When an O atom (bonded to 1 In, 1 Ga and 1 Zn; 2.35 Å from the defect) at interstitial H (charge +1; as a hydroxyl; nearest metals Zn at 2.4 Å, In at 2.6 Å, In at 2.9 Å, In at 3.1 Å and Ga at 3.2 Å) in a-InGaZnO4 at a low density of 5.24 g/cm³ is calculated with HSE06 on r²SCAN geometries (remark: such values missed their lab check; a learned potential made the glass), the quadrupole coupling C_Q of ¹⁷O is 4.58 MHz.